zinc manganese oxide Zn<sub>2</sub>Mn<sub>3</sub>O<sub>8</sub> (space group Pmn2<sub>1</sub>) by r2SCAN+U => shear modulus 64.5 GPa, elastic modulus (E) 171 GPa, Poisson coefficient 0.33, density 5.33 g/cc, bulk modulus of elasticity 159 GPa, A<sub>U</sub> 1.7; vs measured: Zn2Mn3O8 (ordered spinel): density = 5.06 g/cm³ (X-ray density)
PdPtBi (space group C2/m) by DFT-r2SCAN => shear modulus 25.5 GPa, elastic modulus (E) 69.8 GPa, Poisson coefficient 0.37, density 13.9 g/cc, bulk modulus of elasticity 84.4 GPa, A<sub>U</sub> 1.3